Formula & Symmetry & System & Method & Remark & Result \\
\hline
Ba7CaPb8O24 & Pm-3m & on the lattice of Ba7CaZr8O24 & DFT (LDA) & - & calculated band gap 0.0 eV \\
ordered Ga$_{0.75}$Al$_{0.25}$ & I4/mmm & - & AM05 & - & volume 17 Å³/atom \\
AuLi2AsTe4 & P-42m & - & DFT (PBEsol) & - & lattice constant a 6.172 Å; lattice constant c 6.227 Å; density 5.573 g/cm³; mean distance to the nearest neighbour 2.664 Å; shortest distance from Au to its first shell of neighbours 2.685 Å; longest distance from Au to its first shell of neighbours 2.685 Å \\
ScSn$_3$As$_4$ & Pm$\bar{3}$m & - & DFT (r2SCAN) & - & density of states within about 0.2 eV of the Fermi level 0.247 states/eV per atom \\
FeCo$_2$Ni & P4mm & - & DFT (r2SCAN) & - & density of states within about 0.2 eV of the Fermi level 0.706 states/eV per atom; mean Fermi velocity 3.805 10⁵ m/s; spin polarisation near the Fermi level -61.36 %; largest spin moment on one atom 2.897 μB \\
LiCuBr$_2$ & P$\bar{4}$m2 & -0.75% (001) biaxial strain & PBE+D3 & doubtful: it relaxed to a cell whose proportions differ from the given one's by over 8% & volume 22 Å³/atom \\
RuCo$_2$PtSi$_8$ & P4/mmm & - & DFT (PBEsol) & doubtful: it includes the strain energy of another functional's geometry & formation energy -0.5 eV/atom \\
ordered SrZr$_{0.5}$Ti$_{0.5}$O$_3$ & Amm2 & relaxed from the Cm phase & hybrid DFT (HSE06) & - & calculated band gap 4.4 eV \\
NbMnSi & P$\bar{6}$2m & - & DFT (PBE) & - & formation energy -0.6 eV/atom \\
GaAlNP & Pmm2 & - & AM05 & doubtful & density of states within about 0.2 eV of the Fermi level 0.045 states/eV per atom \\
Li$_2$PdIn & F$\bar{4}$3m & [111] axis strained uniaxially by -2% & DFT (PBEsol) & - & density of states at the Fermi level 0.377 states/eV per atom; mean Fermi velocity 8.715 10⁵ m/s \\
TaC$_2$ & P6/mmm & - & SCAN & - & density of states within about 0.2 eV of the Fermi level 0.424 states/eV per atom; mean Fermi velocity 8.114 10⁵ m/s \\
HfZr$_2$NbO$_8$ & P$\bar{4}$m2 & - & DFT (PBE) & - & volume 11 Å³/atom \\
Si$_3$CSn$_2$ & P3m1 & - & DFT (r2SCAN) & - & volume 21 Å³/atom \\
SrMgTe2 & P4/mmm & - & MACE-MPA-0 (machine-learned potential) & - & elastic constant C44 18.49 GPa; Poisson's ratio (Hill average) 0.241; longitudinal speed of sound in a polycrystal 3.859 km/s; transverse speed of sound in a polycrystal 2.255 km/s; elastic Debye temperature 232.0 K \\
ordered MgSn$_{0.5}$Si$_{0.5}$O$_3$ & R3 & [0001] axis strained uniaxially by +3% & rigid-ion Morse (force field) & - & energy relative to the unstrained cell 6.417 meV/atom; uniaxial stress, positive in tension 6.559 GPa \\
ScInSi$_2$O$_7$ & C2 & [010], [001] shear strain component = +4.5% & DFT (PBE) & - & calculated smallest direct gap 3.453 eV \\
Pd5CdSe & P4/mmm & - & MACE-MPA-0 (machine-learned potential) & - & lowest optical phonon at the zone centre (negative if imaginary) 78.65 cm⁻¹ \\
NaH$_2$OCl & Cmcm & pressurized to 3 GPa & DFT (LDA) & - & calculated band gap 5.2 eV \\
willemite-II Si3N4 & I-43d & -3% biaxial strain in the (110) plane & GFN1-xTB (tight binding) & - & energy relative to the unstrained cell 24.81 meV/atom; mean in-plane stress, positive in tension -13.08 GPa \\
Hf3ZrO8 & Pmm2 & - & WC & - & calculated band gap 4.3 eV \\
Pd$_3$Cu$_3$Sn$_2$ & R$\bar{3}$m & - & DFT (r2SCAN) & - & density of states within about 0.2 eV of the Fermi level 0.333 states/eV per atom \\
Al$_4$ZrC$_4$ & P$\bar{3}$m1 & - & SevenNet-l3i5 (machine-learned potential) & - & formation energy -0.3 eV/atom \\
Ti$_3$Co$_3$Ge$_2$Si & P$\bar{6}$ & (0001)-plane biaxial strain: +2%, cell clamped out of plane & PET-MAD-S 1.6 (machine-learned potential) & - & energy relative to the unstrained cell 11.53 meV/atom; mean in-plane stress, positive in tension 6.710 GPa \\